Simulation summary

Q: What does ωB97M-V//r2SCAN+rVV10 give for HF on the bare p(2×2)-reconstructed Ge(100) surface with buckled dimers (coverage 0.78 per nm², intact) (remark: the same calculation in r2SCAN+rVV10 missed its lab check)?
A: The E_ads (negative for stable adsorption) is -0.33 eV.